At the PBEsol level, Ga3PAs2 [No. 156] shows a lattice constant a of 3.949 Å, a lattice constant c of 9.675 Å, a density of 4.957 g/cm³ and a mean distance to the nearest neighbour of 2.400 Å.
At the r2SCAN+rVV10 level, ordered GaSe0.5S0.5 [No. 156] (at 4.5 GPa) shows a hole mass (harmonic mean over directions) of 0.310 m_e.
At the PBEsol level, Ca2MgPdCd [No. 44] shows a density of states within about 0.2 eV of the Fermi level of 0.596 states/eV per atom.
According to LDA, BaCaHfTiO6 [No. 82] (at 2.5 GPa) has a hole mass (harmonic mean over directions) of 1.196 m_e.